First-principles data

Crystal & Symmetry & Functional & Result \\
\hline
RhPd₂SbTe₂ & Pnma & GGA-PBEsol & mass density 9.41 g/cc; energy above the convex hull of competing phases 57 meV/atom; DOS(EF) 0.46 per eV per atom \\
WP₄O₁₂ & I4̄ & r²SCAN & mass density 4.20 g/cc; energy above the convex hull of competing phases 86 meV/atom; cohesive energy 5.36 eV per atom \\